Computed values

SrSb2Te4 (Cmcm); r2SCAN+rVV10; ⟨V_Bader⟩(Sr) 21.2 Å^3; ⟨V_Bader⟩(Sb) 25.1 Å^3; ⟨V_Bader⟩(Te) 41.7 Å^3